DFT results

When MgTi₂Pt₂(100) (P4/mbm) (11.3 Å thick layer) is calculated with HSE12s, the electron work function is 4.13 eV.
When YScPt₂(110) (Fm3̄m) (7.1 Å thick layer) is calculated with r2SCAN+SOC, the electron work function is 3.52 eV.
We ran SG4 on ZrRhCuSi₂(100) (I4̄m2) (3.7 Å thick layer) and found that its electron work function is 4.12 eV.
We ran LDA on the (10-10) surface of La3Pt2NiIn3 (P-62m) (13.1 Å film) and found that its electron work function is 3.09 eV.